ZnBaKF6 (P312) by r2SCAN meta-GGA → magnetisation 0.073 T, spin polarisation at Fermi level -100 %
HgTi2Br6 (C2/m) by r2SCAN+U+rVV10 → magnetisation 0.073 T
CrSrF4 (I4/mcm) by r2SCAN+U → magnetisation 0.53 T
TiTl3Br6 (P21/c) by r2SCAN+U+rVV10 → magnetisation 0.036 T
PuCsBr5 (P-1) by r2SCAN+rVV10 → magnetisation 0.18 T
Ni6Zr3Si2 (Im-3m) by r2SCAN meta-GGA → magnetisation 0.068 T, spin polarisation at Fermi level 35 %
Ga2PdCo (P4/mmm) by r2SCAN meta-GGA → magnetisation 0.22 T, spin polarisation at Fermi level 7 %
Co5MgLa2B2 (P4/mbm) by r2SCAN meta-GGA → magnetisation 0.044 T, spin polarisation at Fermi level 17 %
UOSeI (R3m) by r2SCAN+rVV10 → magnetisation 0.12 T
Li2ZnRhF8 (Cmmm) by r2SCAN meta-GGA → magnetisation 0.088 T
Ga3MnLa (I-4m2) by r2SCAN meta-GGA → magnetisation 0.46 T, spin polarisation at Fermi level -31 %
Fe3VZr2 (P63/mmc) by r2SCAN meta-GGA → magnetisation 0.48 T, spin polarisation at Fermi level 25 %
MnMg7 (P-6m2) by r2SCAN meta-GGA → magnetisation 0.28 T, spin polarisation at Fermi level -15 %
MgInMoF6 (P-31c) by r2SCAN+U → magnetisation 0.23 T
Ni5MgP (P4/mmm) by r2SCAN meta-GGA → magnetisation 0.031 T, spin polarisation at Fermi level -40 %
CsCuAm2S4 (Cmcm) by r2SCAN+rVV10 → magnetisation 0.70 T, spin polarisation at Fermi level 100 %